Computed values

1. hcp Ru(0001) / 7.1 Cl atoms per nm² / fcc Rh(111) junction, from bottom to top, strain no more than 0.3%, close-packed rows aligned: DFT (PBEsol) (remark: the same calculation in r2SCAN missed its lab check; an idealized interface) work of separation (at the weakest cut) 1.59 J/m²
2. aqueous In(OH)2(H2O)-SbH2 + H3PO4 reaction (In–Sb cleavage, InSb cluster model), 3 added explicit waters, c(etchant) = 1 mol/L, via initial addition of the new group to the metal: r²SCAN-D4/SMD//B3LYP-D4 (remark: this method missed its lab check; the change with temperature is unreliable; the metal has fewer neighbors than in many solids, so may react far more easily than its film; the metal may hold too few waters; ωB97M-V's barriers on metals are below measured ones) log10 of the Eyring rate per bond in s⁻¹ (80 °C, 1 mol/L of etchant) -4.1, log10 of the Eyring rate per bond in s⁻¹ (160 °C, 1 mol/L of etchant) -0.9
3. the gas-phase dissociation SiMe2(OiPr) → SiMe2 + OiPr: PBE0-D3(BJ)//ωB97X-D3(BJ) (remark: not checked against measurements) bond dissociation energy at 0 K 3.83 eV
4. gaseous Mo(cod)⁻, anion of: (1,5-cyclooctadiene)molybdenum: ωB97M-V//ωB97X-D3(BJ) (remark: a ground state's spin is unsure; spin-contaminated) ground-state spin multiplicity 2
5. tetragonal (P42/nmc) HfO2 with Dy on 6.25% of the cation sites and compensating vacancies on 1.56% of the O sites, stress-free, one quasi-random Hf30Dy2O63 cell: hybrid DFT (HSE06) (remark: not checked against measurements; the tetragonal cell is distorted, and is tetragonal only on average) mean optical permittivity 4.39
6. one added water molecule (whole or as two hydroxyls) in amorphous In-Ga oxide (In:Ga = 1:2), at a site beside a void where it rests at charge 0 as two hydroxyls, with O bonded to In at 2.12 Å, In at 2.17 Å, and O bonded to Ga at 1.93 Å, In at 2.19 Å: DFT (r2SCAN) (remark: a learned potential made the glass; not checked against measurements, and a related check on crystals missed; one site in one model) energy as two hydroxyls less that as the whole molecule -0.09 eV
7. adsorbate-free Rh (111) facet, Al atom (in AlCl2; bonded to 2 Cl, and to 3 Rh of the surface) of reacted AlCl3 (split into AlCl2 (on Rh) and Cl (on Rh)), 1.01 nm⁻² coverage: r²SCAN ΔSCF on r²SCAN+rVV10 geometries (remark: its lab check passed, but had no case like this; its calibration, in a metal, may not carry over; other products may be lower) core-level Al 2p3/2 binding energy (from the Fermi level, calibrated to one measured line) 73.23 eV
8. gas-phase reaction HfCl3(OiPr) → HfCl3 + OiPr: a collision-limit estimate on CCSD(T)//PBE0-D3(BJ) (remark: not checked against measurements) log10 of an upper bound on the high-pressure rate constant in s⁻¹ (200 °C) -40.9, log10 of an upper bound on the high-pressure rate constant in s⁻¹ (300 °C) -30.5, log10 of an upper bound on the high-pressure rate constant in s⁻¹ (400 °C) -23.2
9. pseudomorphic silver on zinc (0001): DFT (PBEsol) (remark: the same calculation in r2SCAN+rVV10 missed its lab check on wetting) energy per atom to add monolayer 1 from the unstrained bulk metal (negative if it wets) 0.41 eV, energy per atom to add monolayer 2 from the unstrained bulk metal 0.35 eV, energy per atom to add monolayer 3 from the unstrained bulk metal 0.30 eV, change in surface energy from the first monolayer, against the bulk metal 1.12 J/m², binding energy per atom of the first monolayer against free atoms (positive if bound) 2.68 eV, energy per atom to bury the first monolayer under the substrate's top layer -0.12 eV
10. adsorbed Si2H6 + adsorbed F → adsorbed SiH3SiH2 + adsorbed HF on Si-terminated TaSi2(10-12): harmonic transition-state theory on r²SCAN+rVV10//rev-vdW-DF2 (remark: the same calculation in rev-vdW-DF2 missed its lab check on barriers; a lower path, on which other bonds change too, may exist; a much lower path may exist) log10 of the backward rate constant in s⁻¹ (300 °C, per site at unit coverages) 0.0
11. MoH2(cyclo[CCHCHCHCH])Cp adsorbed on Si-terminated hexagonal MoSi2(10-11): rev-vdW-DF2 net Bader charge on the adsorbate -0.93 e, work function change on adsorption (one adsorbate per 1.78 nm²) -0.91 eV, highest harmonic wavenumber of the adsorbate 3160 cm-1
12. germanium-I, substitutional N atom, expt. lattice, q = +1, Td: RPBE mean distance from N to 4 Ge neighbours (for the defect's N, 64-site cell, one k-point) 2.137 Å
13. P42/nmc-phase ZrO2 whose cation sites are 6.25% Li and whose O sites are 4.69% vacant, the vacancies compensating the dopant, no applied stress, one SQS realization with cell contents Zr30Li2O61: r²SCAN+rVV10 (remark: this method missed its lab check) energy relative to the monoclinic phase -8.4 meV per formula unit
14. amorphous InGaZnO4 of low density (5.24 g/cm³), Ga atom (bonded to 4 O; 1.92 Å from the defect) at an O vacancy (charge +2; the missing O was bonded to 1 In, 2 Ga and 1 Zn; nearest metals Ga at 1.9 Å, Ga at 2.0 Å, Zn at 2.1 Å, In at 2.5 Å and Zn at 3.7 Å): DFT (r2SCAN) (remark: such values missed their lab check; a learned potential made the glass; includes a lasting rearrangement of the glass) quadrupole coupling C_Q of ⁷¹Ga 11.4 MHz, field-gradient asymmetry η 0.68
15. hydrogen interstitial near the interface between orthorhombic Hf0.5Zr0.5O2(100) and amorphous SiO2, on the a-SiO2 side, 1.4 Å from interface 2, bonds: 1 O at charge +1, 1 Hf and 1 Zr at charge -1: DFT (r2SCAN) (remark: one site in one model; its depth differs with its charge; the same calculation in HSE06 missed its lab check) transition level above valence band of orthorhombic Hf0.5Zr0.5O2 (+1/-1) 3.82 eV
16. reaction Br2* → 2 Br* on Al-terminated γ-TiAl(110): harmonic transition-state theory on optB88-vdW//rev-vdW-DF2 (remark: the same calculation in rev-vdW-DF2 missed its lab check on barriers; no saddle, as the path falls straight to the products; a reactant or product has no intact minimum) log10 of the backward rate constant in s⁻¹ (300 °C, per site at unit coverages) 5.4
17. reaction EtCpH* → (EtCp)* + H* on Al/Ni-terminated NiAl(110), EtCpH: 1-ethylcyclopentadiene: RPBE//rev-vdW-DF2 energy of the transition state relative to the gas-phase reactant 1.04 eV
18. zinc blende SiGe, interstitial Ge, ordered alloy, total magnetic moment 1 μB for q = +1 and 0 μB for q = 0, metastable configuration for q = +1: hybrid DFT (HSE06) (remark: one charge is never the lowest (negative U); the same atoms are lower as another defect; one vibration describes it poorly; such barriers missed their lab check, and real ones can be far lower) Marcus capture barrier (electron capture at charge +1) 0.27 eV, classical capture barrier from the configuration-coordinate curves (hole capture at charge 0) 0.04 eV, Marcus capture barrier (hole capture at charge 0) 0.04 eV
19. Pb-doped polar orthorhombic ZrO2 (Pca2₁) with Pb on 3.12% of cation sites and charge-compensating vacancies on 1.56% of O sites, at zero stress, one Zr31PbO63 SQS realization, spatially uniform switching, roles of polar and spacer layers exchanged: r²SCAN+rVV10 (remark: this method missed its lab check; real films switch at far lower fields) intrinsic coercive field from the path's steepest slope (forward) 9.7 MV/cm, intrinsic coercive field from the path's steepest slope (backward) 7.2 MV/cm
20. H_O (one H on an O site) in amorphous In-Sn-Zn oxide with In:Sn:Zn = 3:1:2, charge state -1, H bonded to two In atoms (1.93 and 2.01 Å), closest O 2.76 Å away from H: DFT (r2SCAN) (remark: a learned potential made the glass; this method's wavenumbers just missed their lab check) highest harmonic wavenumber of H 1295 cm-1, Bader charge of H -0.49 e
21. zinc-blende GaP (F-43m), As on Ga's site, charge +2, no free-carrier scattering, 1e20 defects/cm³: PBEsol (partly with r²SCAN force constants) + T-matrix and Boltzmann transport (remark: the same calculation in r2SCAN missed its lab check on dopants that give free carriers; the defect's scattering is probably a little low) mean phonon-defect scattering rate (0.5 THz) 0.0017 ns⁻¹, mean phonon-defect scattering rate (1 THz) 0.031 ns⁻¹, mean phonon-defect scattering rate (1.5 THz) 0.17 ns⁻¹, mean phonon-defect scattering rate (2 THz) 1.7 ns⁻¹, mean phonon-defect scattering rate (3 THz) 39 ns⁻¹
22. CpH adsorbed on Al-terminated RuAl(100): detailed balance with unit sticking on RPBE//rev-vdW-DF2 (remark: the same calculation in rev-vdW-DF2 missed its lab check on binding energies) log10 of the desorption rate constant in s⁻¹ (200 °C) 11.9, log10 of the desorption rate constant in s⁻¹ (300 °C) 13.0, log10 of the desorption rate constant in s⁻¹ (400 °C) 13.7
23. gas-phase dissociative electron attachment e⁻ + Si(vinyl)2 → Si(vinyl)⁻ + C2H3: B2GP-PLYP-D3(BJ)//ωB97X-D3(BJ) (remark: not checked against measurements) thermochemical threshold energy at 0 K 2.62 eV
24. otherwise H-covered Si(110), band of the bend of SiH bonded to three Si (6 modes per cell) at the reacting site before the step SiHCl3(g) → SiCl3* + H* (at two bonded surface atoms (bare Si and bare Si)), 1.3 nm² cell: r²SCAN+rVV10 (remark: not checked against measurements; this method's intensities are noisy on Si and Ge, and weak ones by twofold or more) infrared intensity (per cell, field normal to the surface) 3.1 km/mol
25. SiH2Cl2 adsorbed on a silicon-terminated C54 TiSi2(111) surface already carrying 3.7 N(CH3)2 per square nanometer, 1.36 nm² surface supercell: rev-vdW-DF2 (remark: an adsorbed state may be short-lived; it may split as it lands) Cl-Si bond length within the adsorbate 2.06 Å, longest Si-H bond length within the adsorbate 1.49 Å
26. first transition state in the aqueous cleavage of the Si-O bond of Si(OH)3-OHf(OH)3 (a cluster model of a silicate of Hf) by HF with H3O⁺, 3 further explicit waters, etchant at 1 mol/L, its parts already together, associative path; at this point: Si-F forms and H transfer: ωB97M-V/SMD//B3LYP-D4 (remark: a structure keeps a stray imaginary mode) Si-O Wiberg bond order (bond to the leaving group) 0.73, intrinsic atomic orbital charge on the central Si 1.90 e, intrinsic atomic orbital charge on the leaving O -0.90 e, Si-F Wiberg bond order (forming bond) 0.25
27. outward diffusive transport of H at the mixed Al–Ir termination of IrAl(110), 2.0 H nm⁻², initial state: lowest-energy site 2.15–4.3 Å deep, final state: lowest-energy site ≤ 2.15 Å deep: BEEF-vdW on rescaled rev-vdW-DF2 geometries (remark: not checked against measurements) overall barrier (without zero-point energy) 0.29 eV
28. monoclinic HfO2 (P21/c), C on O's site next to C on O's site, in its lowest form at each charge: hybrid DFT (HSE06) (remark: not checked against measurements) relaxation volume (charge +2, Fermi level at the valence band top) 3.6 Å³, relaxation volume (charge +2, Fermi level at the conduction band bottom) 3.7 Å³, slope of the formation energy with tensile biaxial strain in the (001) plane (charge +2, Fermi level at the valence band top) -73 meV/%, slope of the formation energy with tensile strain under uniaxial stress along [100] (charge +2, Fermi level at the valence band top) -11 meV/%
29. amorphous Si3N4 surface with 4.3 NH2 nm⁻² and 4.3 NH nm⁻², bis(ethylcyclopentadienyl)ruthenium adsorbed on a full inhibitor layer of hexafluoroacetylacetone (enol) (bound by Hhfac + NH2* → C5HO2F6* + NH3; 1.7 per nm²), in-plane cell area 1.16 nm², pressure of the gas 10 Pa: transition-state theory on optB88-vdW//r²SCAN+rVV10 (remark: not checked against measurements; one patch of a glass that a learned potential made; the slab has a lower form; with estimated vibrations) log10 of the equilibrium fractional coverage by the intact molecule, ignoring reactions (250 °C) -6.5
30. amorphous SiOCN containing 11 atomic percent hydrogen (modeled as Si40O40N18C10H14), one Xe atom, at the bottleneck of one simulation cell, in a ring of 8 Si, 1 C, 2 N and 5 O atoms, centered 2.14 Å from the nearest atom of the unperturbed glass, shortest contact Xe–H 2.49 Å: r²SCAN on r²SCAN+rVV10 geometries (remark: not checked against measurements; the glass is a bond-switching model) barrier to permeation (highest point of the easiest path through the glass, relative to the free gas) 1.90 eV, barrier to diffusion (highest point of the easiest path through the glass, relative to the lowest site) 1.71 eV
31. α-quartz silicon(IV) oxide (P3221), C dopant on a Si site, charge +1, spin 1/2, about C1 symmetry, nucleus: Si with 4 O at 1.61 to 1.62 Å, 4.18 Å from the atom with the most spin: r²SCAN on HSE06 geometries net spin on the atom (in its Voronoi cell) 0.000 electrons
32. 4H-carborundum, Zn dopant on a Si site, 4H polytype, charge +1, spin 3/2, on the hexagonal site of Si, about C3v symmetry, nucleus: Si with 4 C at 1.87 to 1.88 Å, 1.87 Å from the atom with the most spin, mean of 3 alike: hybrid DFT (HSE06) (remark: the isotropic part lacks core polarization) principal ²⁹Si hyperfine value (smallest in size) 6.04 MHz, principal ²⁹Si hyperfine value (middle in size) 7.22 MHz, principal ²⁹Si hyperfine value (largest in size) 7.47 MHz